Calculated properties

r²SCAN predicts that an In atom (bonded to 6 O; 2.00 Å from the defect) at an O vacancy (charge +2; the missing O was bonded to 3 In and 1 Zn; nearest metals In at 2.0 Å, Zn at 2.2 Å, In at 2.4 Å, In at 2.5 Å and In at 3.5 Å) in amorphous In-Zn oxide (In:Zn = 1:1) (remark: such values missed their lab check, which had only other elements; a learned potential made the glass) has a C_Q(¹¹⁵In) of 130 MHz and an electric field gradient asymmetry parameter of 0.56.
LDA gives Zn-substituted m-phase ZrO2 (P21/c) with a Zn cation fraction of 3.12% and a compensating O-vacancy fraction of 1.56% (on a (001) polar-phase template at +2% epitaxial strain, in its own energetically favored orientation, one Zr31ZnO63 quasirandom configuration) (remark: not checked against measurements) a smallest pseudocubic lattice constant of 5.109 Å, an intermediate-length cell edge in the pseudocubic setting of 5.114 Å and a longest cell edge in the pseudocubic setting of 5.310 Å.
TASK predicts that an O vacancy near the interface of Al2O3 on GaN(0001) (1.1 Å into the amorphous Al2O3 from interface 2, the N face, (000-1), of GaN against Al2O3) (remark: one site in one model; shallow levels aren't counted; a nearby site is lower; a lower state of another sort isn't counted; the defect moves or rebonds away from this site; a lower structure may be missing) has a stable defect charge at EF − EV = 0, with EV that of GaN of 2 e and a q (EF at GaN CBM) of 0.00 e.
r2SCAN+rVV10 gives an F atom (bonded to Mo, and to Ti of the surface; F-Mo 2.06 Å, F-surface Ti 2.07 Å) of intact adsorbed MoF6 on hydroxylated anatase TiO2(001), with 4.7 terminal OH per nm² (coverage 0.78 per nm²) (remark: the real surface's full reconstruction is left out; at best metastable, as a reacted form is lower) a height along the surface normal, measured from the adsorbate-free slab's topmost heavy atom of 0.4 Å.
ωB97M-V/SMD//B3LYP-D4 gives the first transition state in the aqueous cleavage of the W-O bond of WO2(OH)-OWO2OH (a cluster model of WO3) by oxalic acid (3 further explicit waters, etchant at 1 mol/L, a path on which the metal first binds the new group; at this point: W-O forms) a Wiberg bond index of the W–O bond to the leaving group of 0.83, a central W atomic charge (IAO) of 2.12 e, an IAO charge on the leaving O of -0.80 e and a W-O WBO (bond being formed) of 0.05.
PBEsol on r2SCAN geometries predicts that the recoil ejection of SiBr3 from the surface of Br-modified Si(100) (8.5 Br atoms/nm² added to the clean p(2×2) buckled-dimer surface) (outward momentum normal to the surface imparted to the entire SiBr3 moiety, attached via 1 Si–Si bond with its Si lying 1.48 Å beneath the topmost atom, 1.18 nm² simulation cell, 0 K) (remark: the same calculation in r2SCAN missed its lab check on differences between elements' cohesive energies) has a frozen-fragment dissociation energy for loss of neutral SiBr3 of 2.53 eV.
RPBE predicts that a single Ta atom adsorbed on Pt(100) (remark: the same calculation in r2SCAN+rVV10 missed its lab check on metal adatoms; the adatom is metastable, as it's lower once it enters or rearranges the surface) has an energy of adsorption from the free atom (negative for stable adsorption) of -8.714 eV.
r2SCAN on HSE06 geometries gives the lutetium-sulfur pair (Lu_Hf–S_O) in monoclinic hafnia (charge 0, spin 1/2, on the O site with 3 Hf at a mean 2.08 Å, about C1 symmetry, nucleus: Hf with 6 O at 2.07 to 2.19 Å and 1 S at 2.46 Å, 2.46 Å from the atom with the most spin) (remark: this charge is never the stable one) a N↑ − N↓ in the atom's Voronoi cell of -0.002 electrons.
PBEsol predicts that the band of the skeletal bend at CH bonded to two C and Ru (mixed with the antisymmetric Ru-C stretch of CH bonded to two C and Ru; one mode per cell) at the reacting site after the step O-H* + Ru(EtCp)2 → O-Ru(EtCp)* + EtCpH on hydroxylated α-Al2O3(0001) with a bridging OH density of 15.3 nm⁻² (slab model with a cell area of 1.4 nm²) (remark: not checked against measurements; the product may have lower forms; rough, from few k-points) has an IR intensity per cell summed over both in-plane directions of 6.0 km/mol.
RPBE predicts that a Mg cluster with 3 atoms on θ-TaN(0001), the next N sites being fully occupied by NH (most favorable adsorption geometry found, cluster unreacted with the surface) (remark: the same calculation in r2SCAN+rVV10 missed its lab check; rests on an intact structure that is metastable against reacting with the surface; an idealized termination) has a binding energy per atom relative to isolated adatoms (positive = bound) of -0.16 eV, a ΔE for detaching one adatom to infinite separation on the surface of -0.37 eV, an energy per atom relative to the bulk metal of 0.45 eV and an E_bind per atom, free-atom reference (positive = stable) of 0.89 eV.
r2SCAN with HSE06 band edges gives interstitial argon in Al7BN8 in Cm, No. 8 (alloy with an ordered atomic arrangement) (remark: the carriers may be the host's own; a lower state may be missing; the host's gap may be too narrow) an acceptor ionization energy (−1/0) of 3.83 eV, a (−1/0) defect level below the bottom of the conduction band of 1.25 eV, a (−2/−1) defect level above the top of the valence band of 4.20 eV and a (−2/−1) defect level below the bottom of the conduction band of 0.89 eV.
r2SCAN+rVV10//rev-vdW-DF2 predicts that dissociation of adsorbed SiH2Cl2 into SiHCl2* and H* on Si-terminated CoSi2(111) bearing 3.4 acetylacetonate per nm² (1.49 nm² cell, acac: acetylacetonate) (remark: the same calculation in rev-vdW-DF2 missed its lab check on clean surfaces' barriers; the layer has a lower arrangement that the search missed; the surface itself rearranges; counts from the reactant's rearranged layer; the top may be too high, as its layer is in a higher form than the reactant's; the clean surface's cell may differ in width; the clean surface's value is doubtful) has a change in apparent activation energy relative to the clean surface, both measured from the gas phase of 1.94 eV.
harmonic transition-state theory on RPBE//rev-vdW-DF2 predicts that the reaction cyclo[C(CH2CH3)CH2CH2CHCH]* → EtCpH* + H* on Al-terminated Ni2Al3(10-11) (EtCpH: 1-ethylcyclopentadiene) has a log10 of the rate constant of the forward reaction in s⁻¹ at 200 °C of 2.2, a log10 of the rate constant of the forward reaction in s⁻¹ at 300 °C of 4.2, a log10 of the rate constant of the forward reaction in s⁻¹ at 400 °C of 5.5 and a log10 of the reverse reaction rate per site in s⁻¹ at unit coverages and 300 °C of 3.1.
DD-PBE0 on HSE06 geometries gives interstitial vanadium in zinc blende Si0.5Ge0.5 (an ordered alloy, charge +2, spin 3/2, about Td symmetry, nucleus: Si with 4 Ge at 2.40 Å, 6.07 Å from the atom with the most spin, mean of 12 alike) a N↑ − N↓ in the atom's Voronoi cell of 0.005 electrons.
r²SCAN predicts that Zn2SnO4 (P4122) with a 3.12% Ce fraction on the Zn sublattice (7.7×10²⁰ cm⁻³) (neutral dopant in a periodic supercell, site coordinated by 4 O, undoped r2SCAN lattice parameters, without SOC) (remark: not checked against measurements; the relaxation didn't fully converge; the Fermi level is uncertain) has a height of the Fermi level above the conduction band bottom of 0.937 eV.
r2SCAN+rVV10 predicts that the ligand transfer F* + Ga(CH3)3 → CH3* + GaF(CH3)2, which hands CH3 to a top Zr atom (originally bonded to 6 F) on β-ZrF4 (100) surface (in-plane supercell area: 1.54 nm2) (remark: not checked against measurements) has a ΔE of the deepest bound state found vs. the separated reactants of -1.13 eV and a ΔE_rxn from the most strongly bound state found to the separated products of 2.14 eV.
LC-ωPBE-D3(BJ)/SMD//B3LYP-D4 predicts that the aqueous oxidation of the Si-Si bond of Si(OH)3-Si(GeH3)3 (a cluster model of SiGe) by peracetic acid (3 further explicit waters, etchant at 1 mol/L, multistep oxidation) (remark: this method missed its lab check; the change with temperature is unreliable) has a log10 of the per-bond transition state theory rate in s⁻¹ at 80 °C in 1 M etchant of -1.6.
rev-vdW-DF2 gives the reaction CH* → C* + H* on Al-terminated NiAl(100) (remark: not checked against measurements) a ΔrE for separately adsorbed species of -0.13 eV.
optB88-vdW//rev-vdW-DF2 gives Ir(cyclo[C(CH2CH2)CHCHCHCH])(cod) adsorbed on Ir(100) (cod: 1,5-cyclooctadiene) (remark: the same calculation in rev-vdW-DF2 missed its lab check; an adsorbate's ring lies on the surface, and has nearly left its metal) a formation energy (reference species: Ir(s), CH4(g), H2(g)) of 10.97 eV.
HSE06 on r2SCAN geometries gives an In atom (bonded to 5 O; 2.94 Å from the defect) at interstitial H (charge -1; as a hydroxyl; nearest metals Zn at 2.5 Å, In at 2.7 Å, In at 2.9 Å, In at 2.9 Å and In at 3.1 Å) in amorphous In-Zn oxide (In:Zn = 5:1) (remark: such values missed their lab check, which had only other elements; a learned potential made the glass; it may ionize in a larger cell; metals trap two of the electrons, and in HSE06 such forms are almost never as stable as charge +1; includes a lasting rearrangement of the glass) a C_Q(¹¹⁵In) of -224 MHz.
harmonic transition-state theory on optB88-vdW//rev-vdW-DF2 predicts that AlH3(N(CH3)3)* → AlH2(N(CH3)3)* + H* on Mo(110) precovered with 5.3 I per nm² (periodic surface cell of 1.12 square nanometres) (remark: the same calculation in rev-vdW-DF2 missed its lab check on clean surfaces' barriers; may be too fast, as any rise to the separated fragments isn't counted) has a log10 of the unblocked reaction probability per gas-surface encounter at 300 °C (no blocking by the layer) of 0.0.
r²SCAN gives potassium hopping between interstitial positions in wurtzite beryllium oxide in P63mc, No. 186 (path: the lowest for long-range travel within one plane, charge +1) (remark: not checked against measurements) a migration energy of 1.14 eV, a migration volume ΔVm = ∂Em/∂P of 0.2 Å³, a slope of migration energy vs. tensile biaxial strain in the (001) plane of 240 meV/%, a min. dE_m/dε over orientations (uniaxial stress ∥ [100], tensile ε > 0) of 82 meV/% and a (∂Em/∂ε)_max over orientations, uniaxial stress along [100], tension positive of 108 meV/%.
PBEsol on r2SCAN+rVV10 geometries gives the short-circuited Rh/o-Hf0.5Zr0.5O2/Rh heterostructure (polar Pca2_1 phase, all layers (111)-oriented) (6 cation planes thick, ordered alloy, fcc Rh strained to fit the film, abrupt single-domain model, polarization counted from cubic fluorite, with 1/2 O removed and 1/2 N added for each outermost cation at its top interface, polarized toward the top interface) (remark: not checked against measurements; includes any change in the interface's reconstruction) an energy change from the stoichiometric interface (relative to O2 and N2 at 0 K, uncorrected) of 2.13 eV per O replaced.
PBEsol on rescaled r2SCAN geometries gives an unsupported 1.75-nm-thick nanosheet with (112) faces, made of niobium phosphide in I41md, No. 109 (asymmetric slab of 16 atomic layers, Nb-terminated top surface) (remark: this method missed its lab check on elements' work functions) a work function Φ averaged over both faces of 4.14 eV.
DD-PBE0 on HSE06 geometries gives Bi on Si's site in beta-Si3N4 in P63/m (charge -2, spin 1/2, about Cs symmetry, nucleus: Si with 4 N at 1.71 to 1.74 Å, 5.66 Å from the atom with the most spin, mean of 2 alike) (remark: the isotropic part lacks core polarization) a ²⁹Si a_iso of -3.36 MHz and an anisotropic ²⁹Si hyperfine constant b (A∥ = a + 2b) of -0.18 MHz.
r2SCAN+rVV10 predicts that H-terminated Ge(111) (one H per top Ge) with 0.8 O per nm² adsorbed (in-plane supercell area: 1.25 nm2) (remark: from a provisional projection) has a mean O-Ge ICOHP for added O bonded to 1 Ge and 1 H of -6.93 eV, a mean oxygen–germanium bond order ICOBI for newly added oxygen bonded to 1 germanium and 1 hydrogen of 0.80, an O–H ICOHP averaged over added O coordinated to 1 Ge and 1 H of -9.11 eV and a mean H–O bond order ICOBI for added O bonded to 1 Ge and 1 H of 0.82.
LAK ΔSCF on r2SCAN geometries gives an O atom (bonded to 4 Al at 1.79 to 2.27 Å; 3.5 Å from the defect's centre; 3.5 Å into the amorphous Al2O3 from the electrode's outer plane) at N on O's site (1.0 Å outside the electrode's outer plane) in a stack of Mo(110)/a-Al2O3/Mo(110) (+6.2 O/nm²) (remark: atoms' shifts narrowly missed their lab check; one small model of the interface; the stack has a lower, rebuilt form; includes a wider rearrangement of the stack; atoms move off their sites) a ΔEB(O 1s) relative to the same atom in the defect-free system of -0.24 eV.
HSE06 on r2SCAN geometries gives In2O3 (cubic, Ia-3) with a substitutional I content of 9.5×10²⁰/cm³ (2.08% of O lattice sites) (periodically doped with neutral impurities, r2SCAN cell parameters from before doping, excluding SOC) (remark: this method missed its lab check) a calculated shift in bandgap energy from the undoped to the doped crystal (host-like band edges) of -0.030 eV.
HSE06 on r2SCAN+rVV10 geometries gives ZrO2 (tetragonal, P42/nmc) with [Al] = 6.25% of cation sites, compensating [V_O] = 1.56% of O sites and the dopants filling consecutive cation planes normal to the FE-phase b axis one by one (variable-cell relaxation to zero stress, Zr30Al2O63 supercell) (remark: the same calculation in r2SCAN+rVV10 missed its lab check) a relative energy (polar Pca2_1 phase = 0) of -11.8 meV per formula unit.
G0W0@ωB97X-D3(BJ)//ωB97X-D3(BJ) gives gaseous SF2Br (name: bromodifluorosulfur) (remark: not checked against measurements) an ionisation energy of occupied level 1, counted from the highest, degenerate levels grouped of 10.6 eV, an ionisation energy of occupied level 2, counted from the highest, degenerate levels grouped of 11.8 eV, an ionisation energy of occupied level 3, counted from the highest, degenerate levels grouped of 11.9 eV, an ionisation energy of occupied level 4, counted from the highest, degenerate levels grouped of 12.4 eV, an ionisation energy of occupied level 5, counted from the highest, degenerate levels grouped of 12.5 eV and an ionisation energy of occupied level 6, counted from the highest, degenerate levels grouped of 12.8 eV.
r2SCAN on HSE06 geometries predicts that a substitutional zirconium impurity in cubic diamond (carbon) (charge +1, spin 1/2, about Cs symmetry, nucleus: C with 4 C at 1.51 to 1.55 Å, 2.21 Å from the atom with the most spin, mean of 2 alike) has a N↑ − N↓ in the atom's Voronoi cell of 0.033 electrons.
r²SCAN gives an O atom (bonded to 3 Zn; to 4 Zn without the defect; 2.36 Å from the defect) at an O vacancy (charge +2; the missing O was bonded to 4 Zn; nearest metals Zn at 2.1 Å, Zn at 2.6 Å, Zn at 2.7 Å, Zn at 2.8 Å and Zn at 3.4 Å) in amorphous ternary oxide containing gallium and zinc in a mole ratio of 1 to 5 (remark: such values missed their lab check; a learned potential made the glass) a ¹⁷O QCC (C_Q) of 2.91 MHz and an electric field gradient asymmetry parameter of 0.44.